Within PBEsol+DMFT, Fe1 Ga2 S4 (space group P-42m) (in the FeGa2Se4 lattice) is found to have a largest lasting moment of a d shell in the paramagnet of 3.830 μB and a largest instantaneous moment of a d shell of 3.859 μB.